Simulation summary

alpha-niobium dioxide (I4$_1$/a), Ag in an interstitial position (Ag$_{i}$), optimal growth conditions for doping, Ag at 0 eV on a chemical-potential scale where the pure element is 0 by r²SCAN with HSE06 band edges (remark: a lower state may be missing; not checked against measurements) => charge-state +1 formation energy (E$_F$ at the VB maximum) 4.03 eV, energy of defect formation with the Fermi level at the gap centre 4.78 eV
h-BN-like AlN with 16.7% Fe substitution on the cation sublattice, layers constrained to be planar, fully relaxed, single Al$_{40}$Fe$_8$N$_{48}$ SQS by GGA-PBEsol (remark: not checked against measurements; an electronic state is unsure; a structure wasn't relaxed in its final electronic state) => energy relative to the wurtzite phase 109.0 meV per formula unit